Crystal  Case  Functional  Remark  Result
H_i in amorphous InGaZnO₄ with a low mass density of 5.53 g/cm³  mean over samples, Fermi level at the conduction band minimum, against ½H2  HSE06 (relaxed in HSE06)  a learned potential made the glass; the activation energy is too high, to judge by measurements  lowest formation energy plus long-range migration barrier (charge +1) 0.43 eV
oxygen vacancy (V_O) in amorphous indium gallium zinc oxide with In:Ga:Zn = 1:4:1  174-atom sample no. 5, Fermi level at the conduction band minimum, against ½O2  DD-PBE0  a learned potential made the glass; not checked against measurements; the highest saddle's energy is only estimated  lowest formation energy plus long-range migration barrier (charge +2) 5.14 eV
interstitial H in amorphous In-Ga-Zn oxide (In:Ga:Zn = 1:2:1)  mean over samples, Fermi level at the conduction band minimum, against ½H2  HSE06 (relaxed in HSE06)  a learned potential made the glass; the activation energy is too high, to judge by measurements  lowest formation energy plus long-range migration barrier (charge +1) 0.53 eV
interstitial H in amorphous In-Zn oxide (In:Zn = 2:1)  168-atom sample no. 4, Fermi level at the conduction band minimum, against ½H2  HISS  a learned potential made the glass; the activation energy is too high, to judge by measurements  lowest formation energy plus long-range migration barrier (charge +1) 0.05 eV
oxygen vacancy (V_O) in amorphous indium gallium zinc oxide with In:Ga:Zn = 3:1:2  168-atom sample no. 6, Fermi level at the conduction band minimum, against ½O2  DD-PBE0  a learned potential made the glass; not checked against measurements; corrected for the glass's own relaxation; a lower path may be missing  lowest formation energy plus long-range migration barrier (charge +2) 3.74 eV